First-principles data

| Crystal | System | Functional | Remark | Defect formation energy, q = -1 [eV] |
|---|---|---|---|---|
| F on O's site in amorphous In-Ga-Zn oxide (In:Ga:Zn = 5:1:6) | at an O site originally bonded to Zn at 1.99 Å, In at 2.05 Å, Zn at 2.12 Å, In at 2.31 Å, Fermi level at the conduction band minimum, against ½F2 and ½O2 | HSE06 (relaxed in HSE06) | a learned potential made the glass; not checked against measurements; one site in one model; includes a lasting rearrangement of the glass | 1.00 |